Simulation summary

Q: What does rev-vdW-DF2 give for bond scission (CH$_{3}$)$_{3}$CNH$_{2}$* → (CH$_{3}$)$_{3}$CNH* + H* on Mo(110) bearing 1.1 coadsorbed toluene per nm² (1.75 nm² cell)?
A: The N-H distance in the transition state (breaking bond) is 1.34 Å, the magnitude of the transition state's imaginary frequency (rigid slab) is 1304 cm-1, the net Bader charge on the adsorbate in the transition state is -0.38 e and the zero-point correction to the forward barrier is -0.20 eV.

Task: estimate the rev-vdW-DF2 result for the reaction Hf(NH3)Cp2* → Hf(NH2)Cp2* + H* on Hf/N-terminated HfN(100) (remark: the barrier may be far too high, as the path may not begin at the reactant's lowest pose; DFT didn't follow the whole path).
Answer: N-H distance in the transition state (breaking bond) 1.37 Å, magnitude of the transition state's imaginary frequency (rigid slab) 1465 cm-1, net Bader charge on the adsorbate in the transition state -0.87 e and zero-point correction to the forward barrier -0.18 eV